Formula  Space group  Case  Method  Lattice constant a [Å]  Lattice constant c [Å]  Mean distance from the doped site to its 6 nearest neighbours [Å]  Change in volume per atom [%]
hexagonal ZrS2  P63mc, no. 186  point defect Hf_Zr, site fraction 1/8  r2SCAN+D3(BJ)  3.671  11.81  2.544  -0.217